According to r²SCAN on HSE06 geometries, Sn on Hf's site next to interstitial N in monoclinic HfO2 (space group P21/c) (charge +2, spin 1/2, about C1 symmetry, nucleus: Hf with 7 O at 2.02 to 2.26 Å and 1 N at 2.94 Å, 2.94 Å from the atom with the most spin) has a N↑ − N↓ in the atom's Voronoi cell of 0.007 electrons.

At the r²SCAN on HSE06 geometries level, Al on Si's site next to Cl on C's site in 4H-SiC (space group P63mc) (4H polytype, charge -1, spin 1/2, on the hexagonal site of C and the quasi-cubic site of Si, about C1 symmetry, nucleus: Si with 3 C at 1.83 to 1.84 Å, 1 Cl at 2.47 Å and 1 Si at 2.63 Å, with the most spin) shows a N↑ − N↓ in the atom's Voronoi cell of 0.323 electrons.

At the PBEsol on HSE06 geometries level, Pt on Si's site next to S on Si's site in diamond cubic Si (space group Fd-3m) (charge -1, spin 1/2, about Cs symmetry, nucleus: Si with 4 Si at 2.36 to 2.37 Å, 5.96 Å from the atom with the most spin, mean of 2 alike) (remark: this charge is never the stable one) shows a N↑ − N↓ in the atom's Voronoi cell of 0.029 electrons.

At the r²SCAN on HSE06 geometries level, Sc on Hf's site next to W on Hf's site in HfZrO4 (space group Pc) (polar orthorhombic phase, Hf and Zr in alternate (001) planes, charge 0, spin 1/2, about C1 symmetry, nucleus: W with 7 O at 1.94 to 2.23 Å, part of the defect and with the most spin) shows a N↑ − N↓ in the atom's Voronoi cell of 0.731 electrons.